{"formula": "a single Bi adatom on monolayer MoTe2", "xc": "r2SCAN+rVV10", "remark": "this method missed its lab check on metal adatoms", "adsorption energy from the free atom (negative if bound) [eV]": -0.373}